Formula; Space group; Method; Formation energy from the elements [eV/atom]
strontium lanthanum aluminate; #14; HSE06; -3.24
Os-Ta-Ga compound Os2TaGa; #225; r²SCAN+rVV10; -0.39